Computed values

- short-circuited thin-film capacitor of (001)-oriented P4mm PbTiO$_3$ contacted by the RuO$_2$ planes of two SrRuO$_3$(001) electrodes, film of 17 cation layers ending in PbO, SrRuO$_3$ (cubic perovskite) electrodes matched to the film's in-plane lattice, ideal abrupt monodomain model, Ca substituted for every terminal cation at the top interface: r2SCAN+rVV10 (remark: not checked against measurements) energy difference between the polarities (polarized up minus down) -0.09 J/m², voltage on the top electrode that makes both polarities equally stable (to first order) 0.07 V
- ferroelectric o-phase (Pca21) ZrO$_2$ (001) layer between two grounded Ti-terminated TiN (111) contacts, 8 cation planes thick, rock-salt TiN strained to fit the film, abrupt single-domain model, polarization counted from cubic fluorite, with 1 O removed for each outermost cation at its top interface: PBEsol with a finer k-mesh on r2SCAN+rVV10 geometries (remark: not checked against measurements) energy difference between the polarities (polarized up minus down) -0.12 J/m²
- capacitor at V = 0 (film: wurtzite Al$_{0.67}$Sc$_{0.33}$N (0001), both electrodes: TiN (111) with Ti termination), 8 cation planes thick, ordered alloy with zigzag chains of the rarer cation, rock-salt TiN strained to fit the film, abrupt single-domain model, with Pt in place of the metal of the electrode's first plane at its top interface: PBEsol with a finer k-mesh on r2SCAN+rVV10 geometries (remark: not checked against measurements; the electrode is strained by up to 5.6%; an electrode reconstructed) energy difference between the polarities (polarized up minus down) -1.95 J/m²
- ferroelectric Pca2_1 HfO$_2$(001) film sandwiched between Mo(110) electrodes under short-circuit conditions, 8 cation planes thick, bcc Mo strained to fit the film, abrupt single-domain model, polarization counted from cubic fluorite, with 1 O removed for each outermost cation at its top interface: r2SCAN+rVV10 (remark: not checked against measurements; an energy is sensitive to the k-mesh) energy difference between the polarities (polarized up minus down) 0.46 J/m²
- ferroelectric o-phase (Pca21) HfO$_2$ (001) layer between two grounded Ti-terminated TiN (111) contacts, 8 cation planes thick, rock-salt TiN strained to fit the film, abrupt single-domain model, polarization counted from cubic fluorite, with 1 O removed for each outermost cation at its top interface: RPBE on r2SCAN+rVV10 geometries (remark: not checked against measurements; an energy is sensitive to spin) energy difference between the polarities (polarized up minus down) 0.02 J/m²